Computed values

CsPaTe2Cl (space group P2_1/m, monoclinic)
functional: r²SCAN+rVV10
magnitude of the spin contribution to the protactinium magnetic moment in the presence of SOC: 0.87 Bohr magnetons

TiIrSe4 (space group C2/m, monoclinic)
functional: r²SCAN+rVV10
Fermi-level DOS projected onto Ti 3d orbitals (per eV per Ti atom): 0.15
Fermi-level DOS projected onto Ir 5d orbitals (per eV per Ir atom): 0.79
Fermi-level DOS projected onto Se 4p orbitals (per eV per Se atom): 0.45